Computed values

diamond cubic Si, vacancy-fluorine pair (v(Si)–Fᵢ), charge -1, spin 1, about C3v symmetry, nucleus: Si with 4 Si at 2.36 to 2.37 Å, 2.36 Å from the atom with the most spin, mean of 6 alike; HSE06 (remark: rough, as it's sensitive to the k-mesh; the isotropic part lacks core polarization); ²⁹Si Fermi contact term: -5.23 MHz; ²⁹Si anisotropic HFCC A_aniso (A∥ = A_iso + 2A_aniso): -1.67 MHz
monoclinic HfO2 [P21/c], interstitial Mo, net spin 1 μB at charge +3 and 2 μB at charge +2, in a metastable form at charge +2; HSE06 (remark: a lower electronic state was found; the host also self-traps holes; such energies were too low in their lab check); Eem for hole capture at q = +2 (vertical, if radiative): 1.68 eV; vertical photoionisation energy for hole release from charge state +3: 4.56 eV
bare AlN(10-10), Si atom (in F3Si; bonded to 3 F, and to N of the surface) of reacted SiF4 (split into F3Si (on Al and N) and F (on Al)), coverage 1.08 per nm²; PBEsol ΔSCF on r²SCAN+rVV10 geometries (remark: not checked against measurements; other products may be lower); Si 2p3/2 core-level shift with respect to Si bound to 4 F atoms in gaseous SiF₄: -2.79 eV
2H-MoS₂ (space group P63/mmc) with Ta replacing 2% of the Mo atoms (3.7×10²⁰ cm⁻³), layered bulk, periodic dopants (q = 0), undoped r2SCAN+rVV10 cell, w/o SOC; LAK on r²SCAN+rVV10 geometries (remark: not checked against measurements); dopant scattering strength for holes 0.31 eV from the band edge at scattering vector 0.46 Å⁻¹, as rms matrix element times cell volume: 110 eV Å³